| Compound | Space group | Case | Functional | Remark | Workfunction [eV] |
|---|---|---|---|---|---|
| Mn2Ga2Se5 | P-3m1 | sheet, 1 layer | rVV10 | not the ground state | 4.24 |
| V2Ni3 | Cmcm | (1 0 0) face, 19.0 Å thick film | r²SCAN | - | 4.51 |
| Au6Cu5In | - | thin film exposing the (001) face, ~13 Å slab cut parallel to {110} of the cubic parent structure, with Pt occupying the outermost Au sites | GGA-PBEsol | - | 5.18 |
| Mn5Si | P-62m | (10-10) face, 3.7 Å thick film | r²SCAN | doubtful: the cell isn't fully relaxed | 3.69 |
| Nb3Si2 | P4/mbm | (1 0 0) face, 6.7 Å thick film | r²SCAN | - | 4.27 |
| YAu2Ga2 | P4/nmm | (1 0 0) face, 6.4 Å thick film | HSE | - | 4.28 |
| W3Al8 | C2/m | (1 0 0) face, 13.4 Å thick film | r²SCAN | - | 4.17 |
| BaIrPdIn2 | P4/nmm | (100) surface, 7.0 Å film | GGA-PBEsol | - | 3.70 |
| La5NiTe2 | Pbam | (010) surface, 12.5 Å film | DFT-LDA | - | 3.05 |
| Mo2Ru3Ni | P-6m2 | (11-20) face, 8.2 Å thick film | DFT-LDA | doubtful | 4.16 |
| PdNiAuIn2 | P3m1 | (11-20) surface, 4.3 Å film | HISS | doubtful | 4.41 |
| Zr3S | Cmcm | (0 1 0) face, 15.0 Å thick film | HSE | - | 3.80 |
| V2MoTe6 | C2/m | 2D form, 2L | rVV10 | - | 4.81 |
| MnRh2Ga | Fm-3m | (1 1 0) face, 8.4 Å thick film | r²SCAN | - | 4.59 |
| NbNiAl2 | I-4m2 | (1 0 0) face, 5.7 Å thick film | GGA-PBEsol | - | 4.30 |
| Ti4NbRu5 | P4/mmm | (1 1 0) face, 8.7 Å thick film | HSE | - | 4.58 |
| SrMg2Ag4 | I4/mmm | (100) surface, 14.3 Å film | mTASK | - | 3.32 |
| Pt5AgZn6 | Cmmm | (010) surface, 18.0 Å film | vdW-DF2 | - | 5.11 |
| C14 YRu2 | - | (10-10) face, 13.5 Å thick film | MS1 | - | 2.95 |
| Zn7Al | I4/mmm | (1 0 0) face, 7.7 Å thick film | GGA-PBEsol | - | 4.51 |
| Fe2Ge | - | thin film exposing the (110) face, ≈11 Å thick, Fe → Ru substitution at the outermost Fe sites | BEEF-vdW | - | 4.64 |
| Ti4VPd3 | P4/mmm | (1 1 0) face, 8.1 Å thick film | GGA-PBEsol | - | 4.24 |
| Ag4Cu | - | thin film exposing the (0001) face, ~11 Å slab cut parallel to {111} of the cubic parent structure, with Pd occupying the outermost Ag sites | GGA-PBEsol | - | 5.37 |
| LaAg3In2 | P63/mmc | (10-10) face, 12.4 Å thick film | GGA-PBEsol | - | 4.30 |
| HfNb2Sn | P21/m | (0 1 0) face, 3.6 Å thick film | GGA-PBEsol | - | 3.81 |
| RuIr2Co2 | - | (0001) film, about 10 Å thick (on the ordered crystal's own axes), with Rh for the outermost Ir | r²SCAN | doubtful | 5.08 |
| TaMoB | Cmcm | (0 0 1) face, 7.9 Å thick film | GGA-PBEsol | - | 3.96 |
| La3RhPt2In3 | P-62m | (10-10) face, 19.9 Å thick film | r²SCAN+SOC | - | 3.01 |
| Zr3CoNi2Al3 | - | thin film exposing the (10-10) face, thickness ≈ 12 Å, indices referred to the ordered cell, Pd substituted for the outermost Ni | r²SCAN | - | 3.69 |
| CrPd3Cu3 | - | (0001) film, about 11 Å thick (on the ordered crystal's own axes), with Mn for the outermost Cr | HISS | - | 4.78 |
| FeCo4Pt | - | thin film exposing the (10-10) face, film thickness ~10 Å | GGA-PBEsol | - | 4.38 |
| ScHfIrPd | F-43m | (1 1 0) face, 11.5 Å thick film | MVS | - | 3.91 |